Simulation summary

Q: What does DD-r2SCAN give for C incorporated on the O sublattice (C$_\text{O}$) in m-hafnium oxide (O site surrounded by 4 Hf atoms averaging 2.20 Å away, m$_{tot}$(q = -1) = 1 μB, m$_{tot}$(q = -2) = 0 μB) (remark: one charge is never the lowest (negative U); such values missed their lab check)?
A: The emission width at 0 K (electron capture at charge -1) is 0.51 eV.

Task: estimate the DD-r2SCAN result for the Au-F pair (Au$_\text{Si}$–F$_\text{i}$) in diamond cubic silicon (spin magnetic moments of 0 and 1 μB in charge states +2 and +1, respectively) (remark: it has rearranged away from the named sites; such values missed their lab check).
Answer: emission width at 0 K (electron capture at charge +2) 0.08 eV